## V<sub>3</sub>P in #82
PET-OMat-S (machine-learned potential) results
isotropic shear modulus μ (Hill approximation): 91.12 GPa
Hill-averaged Young's modulus: 235.3 GPa
c<sub>11</sub>: 285.9 GPa
c<sub>12</sub>: 148.3 GPa
c<sub>13</sub>: 122.8 GPa
c<sub>33</sub>: 330.5 GPa